DFT results

Formula, Space group, Case, Theory, Remark, Result
zinc-blende Ge0.5Si0.5, "F-43m, no. 216", "aluminum substituting for silicon, ordered cell, defect charge -1, scattering by free carriers not included", HSE06 (partly with r²SCAN force constants) + T-matrix and Boltzmann transport, "the same calculation in r2SCAN missed its lab check on dopants that give free carriers; the change in the bonds probably reaches beyond the atoms calculated; the real, disordered material conducts heat much less well", defect concentration nd that lowers κL by 10% at 300 K 2.7e+19 per cm³; defect concentration nd that lowers κL by 50% at 300 K 4.4e+20 per cm³
zinc-blende SiC, -, "tellurium substituting for carbon, q = +2, without phonon-carrier scattering", r²SCAN + T-matrix and Boltzmann transport, this method missed its lab check on dopants that give free carriers; the defect's scattering is probably a little low; may not be converged in the phonon mesh, defect concentration nd that lowers κL by 10% at 300 K 1.5e+18 per cm³; defect concentration nd that lowers κL by 50% at 300 K 4e+19 per cm³
c-BN, -, "fluorine interstitial, q = +1, without phonon-carrier scattering", HSE06 (partly with r²SCAN force constants) + T-matrix and Boltzmann transport, "the same calculation in r2SCAN missed its lab check on dopants that give free carriers; the defect's scattering is probably a little low; from a small supercell, whose images affect the defect strongly", defect concentration nd that lowers κL by 10% at 300 K 9.1e+18 per cm³; defect concentration nd that lowers κL by 50% at 300 K 1.4e+20 per cm³
diamond cubic Si, Fd-3m, "Zr on Si's site, neutral, Zr relaxed off the site", r²SCAN + T-matrix and Boltzmann transport, this method missed its lab check, defect concentration nd that lowers κL by 10% at 300 K 2.4e+18 per cm³; defect concentration nd that lowers κL by 50% at 300 K 4.7e+19 per cm³
cubic diamond (C), -, "substitutional hydrogen, charge state 0, 1 unpaired spin, H displaced from the lattice site", r²SCAN + T-matrix and Boltzmann transport, this method missed its lab check; leaves out scattering by the defect's spin or reorientation, defect concentration nd that lowers κL by 10% at 300 K 2.2e+18 per cm³; defect concentration nd that lowers κL by 50% at 300 K 2.9e+19 per cm³
bixbyite In2O3, "Ia-3, no. 206", "hafnium substituting for indium, indium site of C2 point symmetry, charge q = +1, scattering from mobile carriers omitted", r²SCAN + T-matrix and Boltzmann transport, this method missed its lab check on dopants that give free carriers; the defect's scattering is probably a little low, defect concentration nd that lowers κL by 10% at 300 K 2.6e+20 per cm³
diamond-cubic Ge, Fd-3m, "Zn on Ge's site, charge -2, no free-carrier scattering", PBEsol (partly with r²SCAN force constants) + T-matrix and Boltzmann transport, the same calculation in r2SCAN missed its lab check on dopants that give free carriers; the host's gap nearly or wholly closes in this functional; sensitive to a small gap between the defect's levels, defect concentration nd that lowers κL by 10% at 300 K 2.6e+19 per cm³; defect concentration nd that lowers κL by 50% at 300 K 5.7e+20 per cm³
sapphire (Al2O3), -, "hafnium substituting for aluminum, +1 charge state, excluding phonon scattering by free carriers, isotropic average", HSE06 (partly with r²SCAN force constants) + T-matrix and Boltzmann transport, the same calculation in r2SCAN missed its lab check on dopants that give free carriers; the defect's scattering is probably a little low; may not be converged in the phonon mesh, defect concentration nd that lowers κL by 10% at 300 K 1.4e+19 per cm³; defect concentration nd that lowers κL by 50% at 300 K 2.8e+20 per cm³
zinc-blende AlP, "F-43m, no. 216", "magnesium substituting for aluminum, q = -1, without phonon-carrier scattering", HSE06 (partly with r²SCAN force constants) + T-matrix and Boltzmann transport, the same calculation in r2SCAN missed its lab check on dopants that give free carriers; the defect's scattering is probably a little low, defect concentration nd that lowers κL by 10% at 300 K 2.1e+19 per cm³; defect concentration nd that lowers κL by 50% at 300 K 3.5e+20 per cm³
zinc-blende GaP, F-43m, "C on Ga's site, charge +1, no free-carrier scattering", r²SCAN + T-matrix and Boltzmann transport, this method missed its lab check on dopants that give free carriers; the defect's scattering is probably a little low, defect concentration nd that lowers κL by 10% at 300 K 1.1e+19 per cm³; defect concentration nd that lowers κL by 50% at 300 K 1.4e+20 per cm³
zinc-blende BP, F-43m, "Mo on B's site, charge -1, no free-carrier scattering", PBEsol (partly with r²SCAN force constants) + T-matrix and Boltzmann transport, "the same calculation in r2SCAN missed its lab check on dopants that give free carriers; from a small supercell, whose images affect the defect strongly", defect concentration nd that lowers κL by 10% at 300 K 9.9e+17 per cm³; defect concentration nd that lowers κL by 50% at 300 K 2.3e+19 per cm³
beta-Si3N4, P63/m, "interstitial Zn, charge +2, no free-carrier scattering, averaged over directions", r²SCAN + T-matrix and Boltzmann transport, "this method missed its lab check on dopants that give free carriers; the defect's scattering is probably a little low; this method makes the pure crystal's conductivity far too high; a defect's relative effect may be much too large; rough, as an atom is too loosely held to be harmonic", defect concentration nd that lowers κL by 10% at 300 K 1.2e+19 per cm³; defect concentration nd that lowers κL by 50% at 300 K 2.1e+20 per cm³
alpha-Ga2O3, R-3c, "Sb on Ga's site, charge +2, no free-carrier scattering, averaged over directions", HSE06 (partly with r²SCAN force constants) + T-matrix and Boltzmann transport, the same calculation in r2SCAN missed its lab check on dopants that give free carriers; the defect's scattering is probably a little low, defect concentration nd that lowers κL by 10% at 300 K 1.8e+20 per cm³
zincite (ZnO), -, "antimony substituting for zinc, +3 charge state, excluding phonon scattering by free carriers, isotropic average", r²SCAN + T-matrix and Boltzmann transport, this method missed its lab check on dopants that give free carriers; the defect's scattering is probably a little low; the change in the bonds probably reaches beyond the atoms calculated, defect concentration nd that lowers κL by 10% at 300 K 5.7e+18 per cm³; defect concentration nd that lowers κL by 50% at 300 K 8.8e+19 per cm³
ZnInGaO4, R3m, "V on Ga's site, ordered model, charge +2, no free-carrier scattering, averaged over directions", PBEsol (partly with r²SCAN force constants) + T-matrix and Boltzmann transport, "the same calculation in r2SCAN missed its lab check on dopants that give free carriers; the defect's scattering is probably a little low; the real, disordered material conducts heat much less well", defect concentration nd that lowers κL by 10% at 300 K 1.2e+20 per cm³
cubic BAs, F-43m, "Cl on As's site, neutral, 2 unpaired electrons", r²SCAN + T-matrix and Boltzmann transport, this method missed its lab check; leaves out scattering by the defect's spin or reorientation, defect concentration nd that lowers κL by 10% at 300 K 4.9e+17 per cm³; defect concentration nd that lowers κL by 50% at 300 K 5e+18 per cm³
zinc-blende GaAs, "F-43m, no. 216", "silver substituting for gallium, q = -2, without phonon-carrier scattering", HSE06 (partly with r²SCAN force constants) + T-matrix and Boltzmann transport, the same calculation in r2SCAN missed its lab check on dopants that give free carriers; the defect's scattering is probably a little low, defect concentration nd that lowers κL by 10% at 300 K 5.9e+18 per cm³; defect concentration nd that lowers κL by 50% at 300 K 1.5e+20 per cm³
wurtzite AlN, "P63mc, no. 186", "selenium substituting for nitrogen, +1 charge state, excluding phonon scattering by free carriers, isotropic average", r²SCAN + T-matrix and Boltzmann transport, this method missed its lab check on dopants that give free carriers; the defect's scattering is probably a little low, defect concentration nd that lowers κL by 10% at 300 K 2.9e+18 per cm³; defect concentration nd that lowers κL by 50% at 300 K 5.1e+19 per cm³
wurtzite GaN, "P63mc, no. 186", "antimony substituting for gallium, +2 charge state, excluding phonon scattering by free carriers, isotropic average", HSE06 (partly with r²SCAN force constants) + T-matrix and Boltzmann transport, the same calculation in r2SCAN missed its lab check on dopants that give free carriers; the defect's scattering is probably a little low, defect concentration nd that lowers κL by 10% at 300 K 1.5e+19 per cm³; defect concentration nd that lowers κL by 50% at 300 K 2.2e+20 per cm³
monoclinic HfO2, P21/c, "P on O's site, threefold O site, charge +5, P relaxed off the site, like an interstitial beside a vacancy, no free-carrier scattering, averaged over directions", PBEsol (partly with r²SCAN force constants) + T-matrix and Boltzmann transport, the same calculation in r2SCAN missed its lab check on dopants that give free carriers; the defect's scattering is probably a little low; the host's anharmonic force constants fit less well than usual, defect concentration nd that lowers κL by 10% at 300 K 1.7e+19 per cm³; defect concentration nd that lowers κL by 50% at 300 K 2.5e+20 per cm³